Calculated properties

crystal & space group & case & theory & result & measured \\
\hline
tetragonal Ag2 F1 Li2 P1 & P4mm & external pressure of 10 GPa & LDA & a-axis lattice constant 3.436 Å; c 6.200 Å; ρ 6.344 g/cc; average distance from each atom to its closest neighbor 2.118 Å; mean distance d_avg of the 12 nearest atoms from the Li site 2.473 Å & - \\
tetragonal Co2 Sm1 Sn2 & P4/nmm & - & GGA-PBE & a-axis lattice constant 4.457 Å; c 9.932 Å & - \\
FeNiB2 & P21/m & -0.75% uniaxial strain along [100] & GGA-PBEsol & a-axis lattice constant 3.892 Å; unit-cell parameter b 3.020 Å; c 5.215 Å; ρ 7.380 g/cc; average distance from each atom to its closest neighbor 1.941 Å; shortest Fe–X distance (X in the first shell) 2.070 Å & - \\
orthorhombic C3 Gd1 Mo1 & Pmmn & - & PBE+U & a-axis lattice constant 3.330 Å; unit-cell parameter b 5.441 Å; c 6.951 Å & - \\
SrCaRu2O6 & I-42m & -1.6% biaxial strain in the (001) plane & r²SCAN & a-axis lattice constant 5.366 Å; c 8.059 Å; ρ 6.094 g/cc; average distance from each atom to its closest neighbor 2.071 Å; shortest O–X distance (X in the first shell) 1.958 Å; distance from O to its farthest first-shell neighbor 2.015 Å & - \\
trigonal ordered In₀.₅Ga₀.₅S₀.₂₅Se₀.₇₅ & P3m1 & - & r2SCAN+D3(BJ) & a-axis lattice constant 3.839 Å; c 16.39 Å; ρ 5.063 g/cc; average distance from each atom to its closest neighbor 2.519 Å; shortest Se–X distance (X in the first shell) 2.481 Å; distance from Se to its farthest first-shell neighbor 2.605 Å & - \\
SbFeSe3 & R3 & -0.8% uniaxial strain along [11-20] & GGA-PBEsol & a-axis lattice constant 6.741 Å; c 16.91 Å; ρ 6.247 g/cc; average distance from each atom to its closest neighbor 2.479 Å; shortest Se–X distance (X in the first shell) 2.405 Å; distance from Se to its farthest first-shell neighbor 2.856 Å & - \\
tetragonal ordered Hf₀.₆Zr₀.₄O₂ & I4/mmm & biaxially strained by +3% in the (001) plane & r²SCAN & a-axis lattice constant 3.683 Å; c 25.05 Å; ρ 8.584 g/cc; average distance from each atom to its closest neighbor 2.223 Å; shortest Hf–X distance (X in the first shell) 2.221 Å; distance from Hf to its farthest first-shell neighbor 2.223 Å & - \\
tetragonal niobium monophosphide & I4₁md & biaxially strained by +0.5% in the (001) plane & GGA-PBEsol & a-axis lattice constant 3.335 Å; c 11.22 Å; ρ 6.590 g/cc; average distance from each atom to its closest neighbor 2.519 Å; shortest P–X distance (X in the first shell) 2.519 Å; distance from P to its farthest first-shell neighbor 2.531 Å & unstrained NbP (NbAs type, I41md): a = 3.33, c = 11.38 Å; unstrained NbP (β, I41md): density 6.48 g/cm³ \\
alpha-tin(II) oxide & - & biaxially strained by -2% in the (001) plane & rVV10 & a-axis lattice constant 3.812 Å; c 5.048 Å; ρ 6.098 g/cc; average distance from each atom to its closest neighbor 2.248 Å; shortest O–X distance (X in the first shell) 2.248 Å; distance from O to its farthest first-shell neighbor 2.248 Å & unstrained SnO (romarchite, P4/nmm): a = 3.79, c = 4.83 Å; unstrained SnO (tetragonal, P4/nmm): density 6.446 g/cm³ \\
tetragonal niobium(IV) oxide & I4₁/a & -1.6% [001] uniaxial strain & r²SCAN & a-axis lattice constant 9.739 Å; c 5.896 Å; ρ 5.934 g/cc; average distance from each atom to its closest neighbor 1.955 Å; shortest O–X distance (X in the first shell) 1.928 Å; distance from O to its farthest first-shell neighbor 2.165 Å & unstrained NbO2 (tetragonal, I41/a): density 5.9 g/cm³ (theoretical density) \\
rhombohedral Al1 O4 Sc1 Zn1 & R3m & biaxially strained by -1.2% in the (0001) plane & GGA-PBEsol & a-axis lattice constant 3.176 Å; c 25.48 Å; ρ 4.506 g/cc; average distance from each atom to its closest neighbor 1.919 Å; shortest Zn–X distance (X in the first shell) 1.943 Å; distance from Zn to its farthest first-shell neighbor 1.964 Å & - \\